DFT results

| Compound | Space group | Case | Functional | Result |
|---|---|---|---|---|
| hexagonal Ti<sub>7</sub>Co<sub>3</sub> | #186 | V<sub>Ti</sub><sup>×</sup> (site 1 of 3), 40-atom cell | HSE06 hybrid DFT | average DOS within approximately ±0.4 eV of the Fermi level 0.722 states/eV per atom |
| rhombohedral Sc<sub>4</sub>Zn<sub>3</sub>Al | #166 | (11-20)-oriented surface, 11.7 Å film | r2SCAN meta-GGA | average DOS within approximately ±0.2 eV of the Fermi level 0.922 states/eV per atom |
| hexagonal NiNbP<sub>2</sub> | #194 | - | r2SCAN meta-GGA | average DOS within approximately ±0.2 eV of the Fermi level 0.405 states/eV per atom |
| 1T-NbS2 | P-3m1 | - | GFN1-xTB (tight binding) | average DOS within approximately ±0.4 eV of the Fermi level 0.929 states/eV per atom |
| monoclinic Cs<sub>6</sub>AlSb<sub>3</sub> | #11 | (010)-oriented surface, 6.4 Å film | HSE06 hybrid DFT | theoretical electronic band gap 0.6 eV |
| cubic Pd<sub>2</sub>AgSn | #225 | - | r2SCAN+SOC | average DOS within approximately ±0.2 eV of the Fermi level 0.370 states/eV per atom; average electron speed at the Fermi level 9.698 10⁵ m/s |
| monoclinic La<sub>4</sub>Pd<sub>2</sub>Sn<sub>5</sub> | #12 | (110)-oriented surface, 12.9 Å film | HSE06 hybrid DFT | theoretical electronic band gap 0.0 eV |
| RhCoCu2Al6 | P3m1 | Hg substituting for Al (next to 6 Al, 1 Co, 1 Cu and 3 Rh), 1 in 18 | HSEsol | average DOS within approximately ±0.4 eV of the Fermi level 0.287 states/eV per atom |